{"compound": "O12 Sc6 W1", "space_group": "R-3", "method": "G0W0 with the Bethe-Salpeter equation (from r²SCAN)", "energy of the lowest direct exciton by G0W0 and the Bethe-Salpeter equation [eV]": 4.03, "computed binding energy of the exciton that the optical gap counts [eV]": 1.22}
{"compound": "lithium indium oxide (LiInO2)", "space_group": "I4_1/amd", "method": "G0W0 with the Bethe-Salpeter equation (from r²SCAN)", "energy of the lowest direct exciton by G0W0 and the Bethe-Salpeter equation [eV]": 4.32, "computed binding energy of the exciton that the optical gap counts [eV]": 0.25}
{"compound": "strontium orthoplumbate (Sr2PbO4)", "space_group": "Pbam", "method": "G0W0 with the Bethe-Salpeter equation (from r²SCAN)", "energy of the lowest direct exciton by G0W0 and the Bethe-Salpeter equation [eV]": 2.86, "computed binding energy of the exciton that the optical gap counts [eV]": 0.34}
{"compound": "Li6Si2O7", "space_group": "P-421m", "method": "G0W0 with the Bethe-Salpeter equation (from r²SCAN)", "energy of the lowest direct exciton by G0W0 and the Bethe-Salpeter equation [eV]": 7.31, "computed binding energy of the exciton that the optical gap counts [eV]": 1.27}
{"compound": "ordered MoTe1.5Se0.5", "space_group": "P2_1/m", "method": "G0W0 with the Wannier-Mott model (from r²SCAN)", "remark": "with the binding by the Wannier-Mott model", "energy of the lowest direct exciton by G0W0 and the Bethe-Salpeter equation [eV]": 1.13}
{"compound": "MgCdO2", "space_group": "R-3m", "method": "G0W0 with the Bethe-Salpeter equation (from r²SCAN)", "energy of the lowest direct exciton by G0W0 and the Bethe-Salpeter equation [eV]": 3.70, "computed binding energy of the exciton that the optical gap counts [eV]": 0.25}
{"compound": "Cs2 Li2 O4 Ti1", "space_group": "P-1", "method": "G0W0 with the Bethe-Salpeter equation (from r²SCAN)", "energy of the lowest direct exciton by G0W0 and the Bethe-Salpeter equation [eV]": 5.29, "computed binding energy of the exciton that the optical gap counts [eV]": 1.34}
{"compound": "Hg2 Mo2 O7", "space_group": "P2/c", "method": "G0W0 with the Bethe-Salpeter equation (from r²SCAN)", "energy of the lowest direct exciton by G0W0 and the Bethe-Salpeter equation [eV]": 3.46, "computed binding energy of the exciton that the optical gap counts [eV]": 0.41}
{"compound": "boron carbide (B4C)", "space_group": "Cm", "method": "G0W0 with the Wannier-Mott model (from r²SCAN)", "remark": "with the binding by the Wannier-Mott model", "energy of the lowest direct exciton by G0W0 and the Bethe-Salpeter equation [eV]": 4.27}
{"compound": "cristobalite-type BPO4", "space_group": "I-4", "method": "G0W0 with the Bethe-Salpeter equation (from r²SCAN)", "energy of the lowest direct exciton by G0W0 and the Bethe-Salpeter equation [eV]": 10.22, "computed binding energy of the exciton that the optical gap counts [eV]": 1.30}